DFT results

* wurtzite Al<sub>0.67</sub>Sc<sub>0.33</sub>N(0001) capacitor with short-circuited Mo(110) electrodes, 8 cation planes thick, ordered alloy with zigzag chains of the rarer cation, bcc Mo strained to fit the film, abrupt single-domain model, with 1/3 N removed for each outermost cation at its top interface, polarized toward the top interface: r2SCAN+rVV10 (remark: not checked against measurements) polarization along the film normal for the mid-film geometry at zero electric field, with respect to the layered hexagonal structure 107.1 μC/cm2, electric displacement field at the center of the film 107.0 μC/cm2, out-of-plane lattice strain in the center of the film relative to bulk under the same in-plane strain 0.1 %, average out-of-plane polar cation–anion displacement in the bulk 0.50 Å
* In-Ga-O in the amorphous phase (In:Ga at. ratio 2:1), O atom (bonded to 2 In and 1 Ga; 3.67 Å from the defect) at an O vacancy (charge +2; the missing O was bonded to 2 In and 2 Ga; nearest metals In at 2.1 Å, Ga at 2.2 Å, In at 2.2 Å, Ga at 2.5 Å and Ga at 3.7 Å): HSE06 on r2SCAN geometries (remark: such values missed their lab check; a learned potential made the glass) ¹⁷O quadrupole coupling constant (C_Q) 5.29 MHz
* Re (space group P6<sub>3</sub>/mmc, no. 194), Rh impurity: PBEsol on r2SCAN geometries (remark: the same calculation in r2SCAN missed its lab check on differences between solutes) equilibrium activation energy for diffusion by the vacancy mechanism, relative to its most stable site 5.60 eV
* Si<sub>3</sub>Ge (P-4m2) with a substitutional Cd concentration of 7.5×10²⁰/cm³ (2.08% of Si lattice sites), ordered alloy, neutral dopant supercell, mm2 site bonded to 2 Si and 2 Ge, cell not relaxed after doping (undoped r2SCAN lattice), no spin-orbit: HSE06 on r2SCAN geometries (remark: not checked against measurements; another form is close in energy, and other methods may prefer it) VBM energy of the doped crystal relative to the pristine VBM, after alignment at the host cores 0.399 eV, remaining spectral weight at the top of the valence band 69 %, cadmium character of the valence band edge 8.8 %, ΔE<sub>C</sub> on doping (host-core aligned) 0.062 eV, unfolded spectral weight of the conduction band minimum 95 %, atom-projected weight of Cd at the conduction band edge E<sub>C</sub> 1.1 %